Calculated properties

Formula & Symmetry & Case & Method & Remark & Result \\
\hline
NiSi & Pnma & randomly placed Sn atoms on Si sites, 3.1 per 100 lattice sites, or 6% of the Si sites, atoms at rest, averaged over directions & LDA + Kubo-Greenwood on PBEsol geometries & the extrapolation to zero broadening is over 20% unsure & ρ$_{0}$ 7.2 μΩ-cm; residual electrical resistivity normalized by defect concentration 2.3 μΩ cm per % of sites \\
TiSi$_{2}$ (titanium disilicide) & Fddd, no. 70 & randomly distributed substitutional Mo on Ti sites, 2.9 per 100 lattice sites, or 9% of the Ti sites, atoms at rest, averaged over directions & PBEsol + Kubo-Greenwood & the extrapolation to zero broadening is over 20% unsure & ρ$_{0}$ 20.8 μΩ-cm; residual electrical resistivity normalized by defect concentration 7.3 μΩ cm per % of sites \\
Mo (molybdenum) & Im$\bar{3}$m, no. 229 & randomly distributed substitutional F on Mo sites, 3.0 per 100 lattice sites, atoms at rest, averaged over directions & LDA + Kubo-Greenwood on PBEsol geometries & many defects may have changed form on relaxing & ρ$_{0}$ 27.9 μΩ-cm; residual electrical resistivity normalized by defect concentration 9.3 μΩ cm per % of sites \\
Ti$_{48}$W$_{12}$N$_{40}$ (amorphous) & - & melt-quenched, atoms at rest & LDA + Kubo-Greenwood on PBEsol geometries & the same calculation in r2SCAN missed its lab check on glasses; a learned potential made the glass & zero-temperature resistivity 213 μΩ-cm \\
RhAl (rhodium aluminide) & Pm$\bar{3}$m, no. 221 & randomly distributed substitutional Si on Al sites, 2.8 per 100 lattice sites, or 6% of the Al sites, atoms at rest, averaged over directions & r²SCAN + Kubo-Greenwood on PBEsol geometries & the extrapolation to zero broadening is over 20% unsure & ρ$_{0}$ 5.9 μΩ-cm; residual electrical resistivity normalized by defect concentration 2.1 μΩ cm per % of sites \\
Al$_{2}$Sc & Fd$\bar{3}$m, no. 227 & random vacancies on the Al sublattice, 5.9 per 100 lattice sites, or 9% of the Al sites, atoms at rest, averaged over directions & r²SCAN + Kubo-Greenwood on PBEsol geometries & - & ρ$_{0}$ 78.9 μΩ-cm; residual electrical resistivity normalized by defect concentration 13 μΩ cm per % of sites \\
amorphous Ru36W24C40 & - & melt-quenched, atoms at rest & LDA + Kubo-Greenwood on PBEsol geometries & the same calculation in r2SCAN missed its lab check on glasses; some light atoms bonded to each other; not fully relaxed; a learned potential made the glass & zero-temperature resistivity 180 μΩ-cm \\
FeSi$_{2}$ (iron disilicide) & P4/mmm, no. 123 & random vacancies on the Si sublattice, 6.2 per 100 lattice sites, or 9% of the Si sites, begun with parallel moments, atoms at rest, averaged over directions, two spin channels in parallel & PBEsol + Kubo-Greenwood & spin mixing could raise it; may be somewhat high, as the method gives the perfect crystal a resistivity too; the host has few or slow carriers, so it may be off severalfold; not fully relaxed & ρ$_{0}$ 146 μΩ-cm; residual electrical resistivity normalized by defect concentration 23 μΩ cm per % of sites \\
Cu (copper) & Fm$\bar{3}$m, no. 225 & randomly distributed substitutional Ir on Cu sites, 2.9 per 100 lattice sites, atoms at rest, averaged over directions & LDA + Kubo-Greenwood on PBEsol geometries & - & ρ$_{0}$ 14.0 μΩ-cm; residual electrical resistivity normalized by defect concentration 4.9 μΩ cm per % of sites \\
Al$_{2}$Ti & Cmmm, no. 65 & disorder due to antisite defects, long-range order parameter -0.01, where 1 is ordered and 0 random, begun with parallel moments, atoms at rest, averaged over directions, two spin channels in parallel & PBEsol + Kubo-Greenwood & not checked against measurements; spin mixing could raise it; relaxed without spin & ρ$_{0}$ 145 μΩ-cm \\
Ir$_{35}$Ta$_{65}$ (amorphous) & - & melt-quenched, atoms at rest & LDA + Kubo-Greenwood on PBEsol geometries & the same calculation in r2SCAN missed its lab check on glasses; not fully relaxed; a learned potential made the glass & zero-temperature resistivity 145 μΩ-cm \\
Ta & Im-3m & randomly placed W atoms on Ta sites, 6.0 per 100 lattice sites, atoms at rest, averaged over directions & r²SCAN + Kubo-Greenwood on PBEsol geometries & - & ρ$_{0}$ 3.0 μΩ-cm; residual electrical resistivity normalized by defect concentration 0.50 μΩ cm per % of sites \\